Calculated properties

Q: What does r²SCAN give for the zirconium molybdenum silicide Zr2Mo3Si4 [#62]?
A: The plasma frequency is 2.39 eV, the rms Fermi velocity is 2.61 ×10⁵ m/s, the resistivity times mean free path is 24.2 ×10⁻¹⁶ Ω m², the lowest plasma frequency is 1.77 eV, the highest plasma frequency is 2.89 eV and the resistivity times mean free path along best axis is 16.2 ×10⁻¹⁶ Ω m².

Q: What does r²SCAN give for the scandium telluride Sc3Te [#11]?
A: The plasma frequency is 1.69 eV, the rms Fermi velocity is 2.28 ×10⁵ m/s, the resistivity times mean free path is 41.3 ×10⁻¹⁶ Ω m², the lowest plasma frequency is 0.90 eV, the highest plasma frequency is 2.59 eV and the resistivity times mean free path along best axis is 18.2 ×10⁻¹⁶ Ω m².

Task: estimate the r²SCAN result for Ti5Mn4Ru intermetallic [#123].
Answer: plasma frequency 4.31 eV, rms Fermi velocity 3.61 ×10⁵ m/s, resistivity times mean free path 10.5 ×10⁻¹⁶ Ω m², lowest plasma frequency 3.19 eV, highest plasma frequency 4.77 eV and resistivity times mean free path along best axis 8.30 ×10⁻¹⁶ Ω m²

Task: estimate the r²SCAN result for Ti4Pt2Ga5 intermetallic [#10].
Answer: plasma frequency 2.13 eV, rms Fermi velocity 2.87 ×10⁵ m/s, resistivity times mean free path 35.1 ×10⁻¹⁶ Ω m², lowest plasma frequency 1.81 eV, highest plasma frequency 2.31 eV and resistivity times mean free path along best axis 30.7 ×10⁻¹⁶ Ω m²

Task: estimate the r²SCAN result for ScHfCo4 [F-43m].
Answer: plasma frequency 3.67 eV, rms Fermi velocity 2.65 ×10⁵ m/s, resistivity times mean free path 11.6 ×10⁻¹⁶ Ω m² and spin polarisation of current 38 %

Q: What does r²SCAN give for Ag2ZnAl intermetallic [#8]?
A: The plasma frequency is 7.56 eV, the rms Fermi velocity is 12.4 ×10⁵ m/s, the resistivity times mean free path is 11.1 ×10⁻¹⁶ Ω m², the lowest plasma frequency is 7.36 eV, the highest plasma frequency is 7.93 eV and the resistivity times mean free path along best axis is 10.3 ×10⁻¹⁶ Ω m².

Q: What does r²SCAN give for Pd4BiAs [P21/m]?
A: The plasma frequency is 3.64 eV, the rms Fermi velocity is 4.37 ×10⁵ m/s, the resistivity times mean free path is 17.7 ×10⁻¹⁶ Ω m², the lowest plasma frequency is 3.45 eV, the highest plasma frequency is 3.90 eV and the resistivity times mean free path along best axis is 15.8 ×10⁻¹⁶ Ω m².

Q: What does r²SCAN give for La2MnIr3Si4 [P-4m2]?
A: The plasma frequency is 2.91 eV, the rms Fermi velocity is 3.16 ×10⁵ m/s, the resistivity times mean free path is 21.0 ×10⁻¹⁶ Ω m², the lowest plasma frequency is 1.32 eV, the highest plasma frequency is 3.44 eV and the resistivity times mean free path along best axis is 15.4 ×10⁻¹⁶ Ω m².

Q: What does r²SCAN give for Ti6MnRh5 [Cmmm]?
A: The plasma frequency is 4.27 eV, the rms Fermi velocity is 3.16 ×10⁵ m/s, the resistivity times mean free path is 9.34 ×10⁻¹⁶ Ω m², the lowest plasma frequency is 3.46 eV, the highest plasma frequency is 5.47 eV and the resistivity times mean free path along best axis is 5.91 ×10⁻¹⁶ Ω m².

Q: What does r²SCAN+rVV10 give for Ba2AuBi3 [Pmm2]?
A: The plasma frequency is 2.80 eV, the rms Fermi velocity is 5.31 ×10⁵ m/s, the resistivity times mean free path is 35.1 ×10⁻¹⁶ Ω m², the lowest plasma frequency is 2.20 eV, the highest plasma frequency is 3.49 eV and the resistivity times mean free path along best axis is 23.7 ×10⁻¹⁶ Ω m².

Task: estimate the r²SCAN result for the hafnium nitride Hf4N3 [#139].
Answer: plasma frequency 4.44 eV, rms Fermi velocity 4.87 ×10⁵ m/s, resistivity times mean free path 14.2 ×10⁻¹⁶ Ω m², lowest plasma frequency 4.27 eV, highest plasma frequency 4.75 eV and resistivity times mean free path along best axis 14.1 ×10⁻¹⁶ Ω m²

Q: What does r²SCAN give for Y2Co3Si5 [Ibam]?
A: The plasma frequency is 2.69 eV, the rms Fermi velocity is 3.01 ×10⁵ m/s, the resistivity times mean free path is 22.2 ×10⁻¹⁶ Ω m², the lowest plasma frequency is 2.39 eV, the highest plasma frequency is 2.98 eV and the resistivity times mean free path along best axis is 19.0 ×10⁻¹⁶ Ω m².

Q: What does r²SCAN give for Mg6CuIn2 intermetallic [#189]?
A: The plasma frequency is 5.61 eV, the rms Fermi velocity is 8.33 ×10⁵ m/s, the resistivity times mean free path is 13.9 ×10⁻¹⁶ Ω m², the lowest plasma frequency is 5.07 eV, the highest plasma frequency is 6.55 eV and the resistivity times mean free path along best axis is 11.2 ×10⁻¹⁶ Ω m².

Task: estimate the r²SCAN result for the lanthanum nickel phosphide La2Ni3P4 [#115].
Answer: plasma frequency 3.31 eV, rms Fermi velocity 4.22 ×10⁵ m/s, resistivity times mean free path 20.2 ×10⁻¹⁶ Ω m², lowest plasma frequency 2.41 eV, highest plasma frequency 3.68 eV and resistivity times mean free path along best axis 16.9 ×10⁻¹⁶ Ω m²

Task: estimate the r²SCAN result for Sc4SiTe3 [#13].
Answer: plasma frequency 2.72 eV, rms Fermi velocity 3.86 ×10⁵ m/s, resistivity times mean free path 27.3 ×10⁻¹⁶ Ω m², lowest plasma frequency 2.15 eV, highest plasma frequency 3.44 eV and resistivity times mean free path along best axis 18.1 ×10⁻¹⁶ Ω m²

Q: What does r²SCAN give for Pt6InSn intermetallic [#123]?
A: The plasma frequency is 2.89 eV, the rms Fermi velocity is 3.12 ×10⁵ m/s, the resistivity times mean free path is 19.5 ×10⁻¹⁶ Ω m², the lowest plasma frequency is 2.86 eV, the highest plasma frequency is 2.90 eV and the resistivity times mean free path along best axis is 19.3 ×10⁻¹⁶ Ω m².

Q: What does r²SCAN give for Ag6Zn6Bi intermetallic [#71]?
A: The plasma frequency is 4.40 eV, the rms Fermi velocity is 6.98 ×10⁵ m/s, the resistivity times mean free path is 18.8 ×10⁻¹⁶ Ω m², the lowest plasma frequency is 3.85 eV, the highest plasma frequency is 4.67 eV and the resistivity times mean free path along best axis is 16.9 ×10⁻¹⁶ Ω m².

Q: What does r²SCAN give for Y3IrPt2In3 [P-62m]?
A: The plasma frequency is 3.86 eV, the rms Fermi velocity is 4.14 ×10⁵ m/s, the resistivity times mean free path is 15.5 ×10⁻¹⁶ Ω m², the lowest plasma frequency is 3.62 eV, the highest plasma frequency is 4.29 eV and the resistivity times mean free path along best axis is 11.3 ×10⁻¹⁶ Ω m².

Task: estimate the r²SCAN result for the barium copper indium germanide Ba2Cu3InGe4 [#115].
Answer: plasma frequency 3.83 eV, rms Fermi velocity 5.79 ×10⁵ m/s, resistivity times mean free path 20.8 ×10⁻¹⁶ Ω m², lowest plasma frequency 2.32 eV, highest plasma frequency 4.40 eV and resistivity times mean free path along best axis 16.3 ×10⁻¹⁶ Ω m²

Task: estimate the r²SCAN result for Ni6SbTe2 [#107].
Answer: plasma frequency 3.71 eV, rms Fermi velocity 3.62 ×10⁵ m/s, resistivity times mean free path 13.5 ×10⁻¹⁶ Ω m², lowest plasma frequency 1.68 eV, highest plasma frequency 4.39 eV and resistivity times mean free path along best axis 9.73 ×10⁻¹⁶ Ω m²

Task: estimate the r²SCAN+rVV10 result for Ti2SbSe6 [#12].
Answer: plasma frequency 1.86 eV, rms Fermi velocity 3.70 ×10⁵ m/s, resistivity times mean free path 55.3 ×10⁻¹⁶ Ω m², lowest plasma frequency 0.58 eV, highest plasma frequency 2.53 eV and resistivity times mean free path along best axis 31.9 ×10⁻¹⁶ Ω m²

Q: What does r²SCAN give for Y4Ni4In intermetallic [#12]?
A: The plasma frequency is 3.09 eV, the rms Fermi velocity is 3.16 ×10⁵ m/s, the resistivity times mean free path is 17.4 ×10⁻¹⁶ Ω m², the lowest plasma frequency is 2.33 eV, the highest plasma frequency is 3.86 eV and the resistivity times mean free path along best axis is 11.9 ×10⁻¹⁶ Ω m².

Q: What does r²SCAN give for Ta6RhPt5 intermetallic [#71]?
A: The plasma frequency is 5.98 eV, the rms Fermi velocity is 6.38 ×10⁵ m/s, the resistivity times mean free path is 9.53 ×10⁻¹⁶ Ω m², the lowest plasma frequency is 5.76 eV, the highest plasma frequency is 6.13 eV and the resistivity times mean free path along best axis is 9.06 ×10⁻¹⁶ Ω m².

Q: What does r²SCAN give for Hf2Cu2Ga3 intermetallic [#12]?
A: The plasma frequency is 4.13 eV, the rms Fermi velocity is 5.38 ×10⁵ m/s, the resistivity times mean free path is 16.3 ×10⁻¹⁶ Ω m², the lowest plasma frequency is 3.45 eV, the highest plasma frequency is 4.61 eV and the resistivity times mean free path along best axis is 13.6 ×10⁻¹⁶ Ω m².